Q: What does PET-OMat-S (machine-learned potential) give for Ti3N4 (R-3m)?
A: The lowest zone-center optical phonon frequency (negative if imaginary) is -149.3 1/cm.

Q: What does PBEsol give for scheelite YNbO4 (+0.75% uniaxial strain along [001])?
A: The lowest zone-center optical phonon frequency (negative if imaginary) is 99.61 1/cm, the average high-frequency dielectric constant is 4.843, the directionally averaged long-wavelength refractive index is 2.201 and the signed birefringence (nε − nω) is -0.063.

Task: estimate the r2SCAN result for InCrO2 (R-3m) (+1.5% biaxial strain in the (11-20) plane, other dimensions held).
Answer: lowest zone-center optical phonon frequency (negative if imaginary) 69.87 1/cm

Task: estimate the r2SCAN result for WZnAl2 (I-4m2) (at 10 GPa).
Answer: lowest zone-center optical phonon frequency (negative if imaginary) 151.7 1/cm